thermal ALD of NiSi on Ni/Si-terminated NiSi(010) (axes b < a < c) from Ni(PF3)4, then SiH4, doses: 10 Pa for 2 s then 100 Pa for 10 s, with 5 s purges | a mean-field microkinetic model on rev-vdW-DF2 (worse than guessing on published processes) (remark: this model missed its lab check; no growth of NiSi; that may be false, as this functional puts deposition too far uphill) | net GPC (Ni, 400 °C): 0.00 atoms/nm² | net GPC (Si, 400 °C): 0.00 atoms/nm²
thermal atomic layer deposition of nickel on Ni(111) from Ni(dmap)2 and HCHO, dosed in that order, doses: 10 Pa for 2 s then 100 Pa for 10 s, with 5 s purges, dmap: 1-dimethylamino-2-propoxide | a mean-field microkinetic model on r2SCAN+rVV10//rev-vdW-DF2 (worse than guessing on published processes) (remark: this model missed its lab check; the model has no sink for the precursor's carbon, so any that stays limits growth; self-limited growth, with solid C favoured) | net GPC (Ni, 300 °C): 0.25 atoms/nm² | net GPC (Ni, 400 °C): 0.55 atoms/nm²